Compound	Symmetry	System	Method	DOS near E$_{F}$ (about ±0.2 eV) [states/eV per atom]	E$_{strain}$ [meV per atom]	Uniaxial stress (+ tensile, − compressive) [GPa]
Pt$_{2}$Nb$_{3}$Hf$_{3}$	#25	-4.5% uniaxial strain along [010]	r2SCAN+SOC	0.571	38.77	-15.57